DFT results

Q: What does rev-vdW-DF2 give for Cu(cyclo[CCHCHCHCH]) adsorbed on Al/Cu-terminated η2-CuAl(001) (axes b < c < a)?
A: The shortest bond from adsorbate Cu to surface Cu is 2.38 Å, the shortest bond from adsorbate Cu to surface Al is 2.50 Å, the shortest bond from adsorbate C to surface Al is 1.97 Å, the longest Cu-C bond length within the adsorbate is 2.29 Å and the longest C-C bond length within the adsorbate is 1.44 Å.